| formula | symmetry | case | functional | remark | result |
|---|---|---|---|---|---|
| tetragonal BaTiO3 | P4mm | Ge on Ti's site | HSE06 | the perfect host is probably unstable at 0 K; this charge state isn't settled | distance from the Ge atom to its nearest neighbour, O (charge -2) 1.98 Å; displacement of the Ge atom from the lattice site (charge -2) 0.13 Å |
| ceria (CeO2) | Fm-3m | Ge on Ce's site | HSE06 | this charge state isn't settled | distance from the Ge atom to its nearest neighbour, O (charge +4) 1.85 Å; displacement of the Ge atom from the lattice site (charge +4) 0.77 Å; distance from the Ge atom to its nearest neighbour, O (charge +3) 1.78 Å; displacement of the Ge atom from the lattice site (charge +3) 0.80 Å; distance from the Ge atom to its nearest neighbour, O (charge +2) 1.79 Å; displacement of the Ge atom from the lattice site (charge +2) 0.63 Å |
| YAG (Y3Al5O12) | Ia-3d | germanium atom occupying an yttrium lattice site | HSE06 | - | distance from the Ge atom to its nearest neighbour, O (charge +1) 1.94 Å; displacement of the Ge atom from the lattice site (charge +1) 0.58 Å |
| Pb2ZrTiO6 | R3m | Ge on Zr's site | r2SCAN | this charge state isn't settled | distance from the Ge atom to its nearest neighbour, O (charge +2) 1.78 Å; displacement of the Ge atom from the lattice site (charge +2) 0.42 Å; distance from the Ge atom to its nearest neighbour, O (charge +1) 1.84 Å; displacement of the Ge atom from the lattice site (charge +1) 0.18 Å; distance from the Ge atom to its nearest neighbour, O (charge 0) 1.86 Å; displacement of the Ge atom from the lattice site (charge 0) 0.17 Å |
| wurtzite BeO | - | germanium atom occupying a beryllium lattice site | DD-RSH-CAM | - | distance from the Ge atom to its nearest neighbour, O (charge +2) 1.73 Å; displacement of the Ge atom from the lattice site (charge +2) 0.03 Å; distance from the Ge atom to its nearest neighbour, O (charge 0) 1.96 Å; displacement of the Ge atom from the lattice site (charge 0) 0.07 Å; distance from the Ge atom to its nearest neighbour, O (charge -1) 2.00 Å; displacement of the Ge atom from the lattice site (charge -1) 0.28 Å |
| rutile SnO2 | - | germanium atom occupying a tin lattice site | HSE06 | this charge state isn't settled | distance from the Ge atom to its nearest neighbour, O (charge +2) 1.79 Å; displacement of the Ge atom from the lattice site (charge +2) 0.32 Å |
| Hf1 O4 Si1 | I4_1/amd | germanium atom occupying a hafnium lattice site | r2SCAN | - | distance from the Ge atom to its nearest neighbour, O (charge +1) 1.91 Å; displacement of the Ge atom from the lattice site (charge +1) 0.37 Å; distance from the Ge atom to its nearest neighbour, O (charge 0) 1.95 Å; displacement of the Ge atom from the lattice site (charge 0) 0.25 Å; distance from the Ge atom to its nearest neighbour, O (charge -2) 2.21 Å; displacement of the Ge atom from the lattice site (charge -2) 0.01 Å |
| sinoite (Si2ON2) | - | germanium atom occupying a silicon lattice site | DD-RSH-CAM | this charge state isn't settled | distance from the Ge atom to its nearest neighbour, O (charge +1) 1.75 Å; displacement of the Ge atom from the lattice site (charge +1) 0.04 Å; distance from the Ge atom to its nearest neighbour, O (charge 0) 1.72 Å; displacement of the Ge atom from the lattice site (charge 0) 0.02 Å; distance from the Ge atom to its nearest neighbour, N (charge -2) 1.90 Å; displacement of the Ge atom from the lattice site (charge -2) 0.43 Å |